DFT results

amorphous MoO3 slab with a surface OH density of 4.1 per nm², modeling the native oxide on molybdenum, reaction MoCl5 → MoCl4* + Cl* at a full inhibitor layer of (dimethylamino)trimethylsilane (bound by SiMe3(NMe2) + H* → SiC3H9* + C2H7N; 2.7 per nm²), 1.46 nm² periodic slab, gas held at 10 Pa by transition-state theory on optB88-vdW//r²SCAN+rVV10 (remark: not checked against measurements; from a constrained structure, not a true saddle; may be too low, as electrons probably enter the slab's coarsely sampled conduction band; one patch of a glass that a learned potential made; with estimated vibrations) → decadic logarithm of the rate coefficient in s⁻¹ for reaction out of the adsorbed state at 400 °C 5.0